Computed values

Within MS1, SnPbHgO$_2$Cl$_2$ (space group Cm) is found to have a calculated energy gap of 2.2 eV.
Sr$_2$SbBr(11$\bar{2}$0) surface (space group R$\bar{3}$m) (7.1 Å film) was studied in HSE12, where its calculated energy gap equals 1.1 eV.
Cs$_4$N$_6$BrCl (space group Cmmm) was studied in M06-SX, where its calculated energy gap equals 5.3 eV.
A (100) slab of Mg$_3$Zn$_2$ intermetallic (space group Immm) (6.6 Å film) was studied in PBEsol, where its calculated energy gap equals 0.0 eV.
Rb$_4$Zn$_2$PbSn intermetallic (space group Amm2) was studied in HSE06, where its calculated energy gap equals 0.8 eV.
A (11$\bar{2}$0) slab of NaGaSi (sodium gallium silicide) (space group P6$_3$/mmc) (6.1 Å film) was studied in HSE06 (remark: doubtful: so small a gap may close between the k-points), where its calculated energy gap equals 0.0 eV.
A slab model of the (100) surface of Co$_3$PtPd$_2$ intermetallic (about 11 Å thick (on the ordered crystal's own axes)) was studied in HSE06, where its calculated energy gap equals 0.0 eV.
Within HSE06, a (010) slab of MgSn$_2$Sb$_2$ (magnesium tin antimonide) (space group Cmc2$_1$) (8.6 Å film) is found to have a calculated energy gap of 0.3 eV.
Within r²SCAN0, pyrochlore Sc2Si2O7 (space group Fd-3m) is found to have a calculated energy gap of 6.8 eV.
Within HSE06, LaRu$_2$GeN(100) surface (space group Cmcm) (3.9 Å film) is found to have a calculated energy gap of 0.0 eV.
Within HSE06, Ca$_9$In$_4$ intermetallic (space group I4/m) is found to have a calculated energy gap of 0.0 eV.
Within BEEF-vdW, the (010) surface of In5Ge (space group Cmmm) (8.2 Å film) is found to have a calculated energy gap of 0.0 eV.